hexagonal NpPd2Sb (space group No. 193) by r2SCAN+rVV10 → formation energy -0.77 eV per atom
hexagonal Mg4HgO5 (space group No. 194) by r2SCAN+rVV10 → formation energy -2.38 eV per atom
GaP3N6 (space group Pna21) by r2SCAN+rVV10 → formation energy -0.57 eV per atom
orthorhombic Sr2RuO5 (space group No. 64) by DFT-r2SCAN → formation energy -2.17 eV per atom
cubic TaO (tantalum monoxide) (space group No. 221) by r2SCAN+rVV10 → formation energy -2.21 eV per atom
triclinic CsZn4Fe5S12 (space group No. 1) by DFT-r2SCAN → formation energy -0.77 eV per atom
hexagonal dimanganese phosphide by DFT-r2SCAN → formation energy -0.54 eV per atom
trigonal YGeO3 (space group No. 162) by DFT-r2SCAN → formation energy -2.66 eV per atom